1. La2Rh3AuSb4 (space group C222), Zr substituting for La, 1 in 6: r²SCAN+SOC DOS near E<sub>F</sub> (about ±0.4 eV) 0.424 states/eV per atom
2. orthorhombic Au<sub>2</sub>Hg<sub>2</sub>Pt<sub>4</sub>Zr (space group Imm2): WC DOS near E<sub>F</sub> (about ±0.4 eV) 0.529 states/eV per atom
3. trigonal Nb<sub>4</sub>Ta<sub>3</sub>CN<sub>6</sub> (space group P3m1), point defect As<sub>N</sub> (site 1 of 6), 16.7% As: HSE06 DOS near E<sub>F</sub> (about ±0.4 eV) 0.200 states/eV per atom
4. cubic BiPtHf<sub>6</sub> (space group Pm-3): r²SCAN DOS near E<sub>F</sub> (about ±0.4 eV) 0.777 states/eV per atom
5. monoclinic V<sub>2</sub>WNb<sub>3</sub>C<sub>6</sub> (space group Pm), point defect Va<sub>V</sub><sup>0</sup> (site 1 of 2), 24-atom cell: r²SCAN+SOC DOS near E<sub>F</sub> (about ±0.4 eV) 0.365 states/eV per atom
6. rhombohedral Cu<sub>9</sub>YMg<sub>2</sub> (space group R-3m): LAK DOS near E<sub>F</sub> (about ±0.4 eV) 0.420 states/eV per atom
7. TaPd (space group P4/nmm), W substituting for Pd, 6.25% W: LDA DOS near E<sub>F</sub> (about ±0.4 eV) 0.625 states/eV per atom
8. orthorhombic CuBa<sub>2</sub>O<sub>3</sub> (space group Immm), point defect Bi<sub>Cu</sub>, 11.1% Bi: HISS (remark: doubtful: the cells may differ in a second way, such as a distortion that only some of them made, so their differences needn't come from the stated change) DOS near E<sub>F</sub> (about ±0.4 eV) 0.111 states/eV per atom
9. orthorhombic AlZr<sub>3</sub>C (space group Cmcm): HSE06 DOS near E<sub>F</sub> (about ±0.4 eV) 0.497 states/eV per atom
10. tetragonal Ti<sub>4</sub>P<sub>5</sub> (space group I4/m): PBEsol DOS near E<sub>F</sub> (about ±0.4 eV) 0.449 states/eV per atom
11. rhombohedral Nb<sub>2</sub>CSb (space group R-3m), point defect Ge<sub>Sb</sub>, 1 in 13: PBEsol DOS near E<sub>F</sub> (about ±0.4 eV) 0.640 states/eV per atom
12. tetragonal CrMo<sub>8</sub> (space group I4/mmm): r²SCAN+rVV10 DOS near E<sub>F</sub> (about ±0.4 eV) 0.625 states/eV per atom